Computed values

Zr6AlCrO2 in Amm2 by WC (remark: doubtful: it includes the strain energy of another functional's geometry) → energy of mixing from Zr3AlO and Zr3CrO in the Cmcm structure 5.480 meV/atom